{"formula": "rhombohedral LiPuSe2", "sg": "#166", "xc": "r²SCAN", "atomic volume [A^3/atom]": 24.5}
{"formula": "LaRh6Sb4", "sg": "P-6m2", "xc": "r²SCAN", "atomic volume [A^3/atom]": 18.4}
{"formula": "orthorhombic Ga4Se3", "sg": "#58", "xc": "r²SCAN", "atomic volume [A^3/atom]": 23.4}
{"formula": "rhombohedral Ca3Ni2Zn7", "sg": "#166", "xc": "r²SCAN", "atomic volume [A^3/atom]": 17.4}
{"formula": "Na2CdSnCl6", "sg": "R3", "xc": "r2SCAN+rVV10", "atomic volume [A^3/atom]": 25.6}
{"formula": "orthorhombic C16H14O2", "sg": "#18", "xc": "r2SCAN+rVV10", "atomic volume [A^3/atom]": 9.1}
{"formula": "cubic NdNi4Cd", "sg": "#216", "xc": "r²SCAN", "atomic volume [A^3/atom]": 14.7}
{"formula": "tetragonal Y2Ag2Au", "sg": "#139", "xc": "r²SCAN", "atomic volume [A^3/atom]": 22.0}
{"formula": "triclinic Ba(O2)F3", "sg": "#2", "xc": "r2SCAN+rVV10", "atomic volume [A^3/atom]": 16.6}
{"formula": "monoclinic In2AlCrS6", "sg": "#15", "xc": "r²SCAN", "atomic volume [A^3/atom]": 20.9}
{"formula": "trigonal Rb3NaCd2F9", "sg": "#164", "xc": "r²SCAN", "atomic volume [A^3/atom]": 16.6}
{"formula": "tetragonal CaRh2Zn2B", "sg": "#123", "xc": "r²SCAN", "atomic volume [A^3/atom]": 15.8}
{"formula": "BaRhIn4", "sg": "Cmcm", "xc": "r²SCAN", "atomic volume [A^3/atom]": 25.7}
{"formula": "hexagonal CsEuO2", "sg": "#194", "xc": "r²SCAN", "atomic volume [A^3/atom]": 19.3}
{"formula": "Sc2Rh3Au3", "sg": "Pmmm", "xc": "r²SCAN", "atomic volume [A^3/atom]": 16.1}
{"formula": "tetragonal SrLa2Fe2O7", "sg": "#139", "xc": "r2SCAN+U", "atomic volume [A^3/atom]": 13.1}
{"formula": "trigonal LiPdGa", "sg": "#164", "xc": "r²SCAN", "atomic volume [A^3/atom]": 14.0}
{"formula": "tetragonal BaPd2InGa", "sg": "#129", "xc": "r²SCAN", "atomic volume [A^3/atom]": 22.7}
{"formula": "trigonal Cu2InCrO4", "sg": "#164", "xc": "r2SCAN+U", "atomic volume [A^3/atom]": 12.3}
{"formula": "monoclinic BaLaSb2S6", "sg": "#14", "xc": "r2SCAN+rVV10", "atomic volume [A^3/atom]": 25.6}
{"formula": "tetragonal YCu2F8", "sg": "#97", "xc": "r²SCAN", "atomic volume [A^3/atom]": 13.1}
{"formula": "monoclinic La3Fe2Si4", "sg": "#12", "xc": "r²SCAN", "atomic volume [A^3/atom]": 21.2}
{"formula": "orthorhombic SrCuInS3", "sg": "#63", "xc": "r²SCAN", "atomic volume [A^3/atom]": 20.8}
{"formula": "orthorhombic Ti3Co2Si3", "sg": "#63", "xc": "r²SCAN", "atomic volume [A^3/atom]": 13.4}